Simulation summary

Compound & Space group & Functional & Result & measured \\
\hline
SnAu2Sb & Imma & r²SCAN & mass per unit volume 11.39 g/cc; mean NN distance 2.846 Å; length of lattice vector a 8.005 Å; cell parameter along the b axis 11.39 Å; c lattice constant 8.114 Å & - \\
stannite-type SnZnCu2S4 & - & GGA-PBEsol & mass per unit volume 4.693 g/cc; mean NN distance 2.301 Å; length of lattice vector a 5.375 Å; c lattice constant 10.77 Å; average distance from the Zn site to its 4 nearest neighbors 2.335 Å & density = 4.54 g/cm³ (kesterite, powder, measured density, not X-ray, direct density measurement), a = 5.427, c = 10.848 Å (kesterite, powder, X-ray diffraction) \\